DFT results

In-vacancy defect near the interface of pseudomorphically strained In₀.₅Ga₀.₅As on InP(001), 3.7 Å into the InP from interface 1, at a site bonded to 4 P by HISS (remark: one site in one model; one charge is only metastable; the defect moves or rebonds away from this site; not converged with the cell's size; the same calculation in HSE06 missed its lab check) → Et − Ev (0/-1), In₀.₅Ga₀.₅As 0.93 eV
complex of one arsenic vacancy and 2 hydrogen atoms near the interface of Al₂O₃ on the cation-terminated In₀.₅Ga₀.₅As(001) surface, 2.0 Å into the In0.5Ga0.5As from interface 1, the upper cation-terminated (001) face of In0.5Ga0.5As against Al2O3 by HISS (remark: one site in one model; one charge is only metastable; includes a wider rearrangement of the stack; the same calculation in HSE06 missed its lab check) → Et − Ev (+1/0), In₀.₅Ga₀.₅As 0.89 eV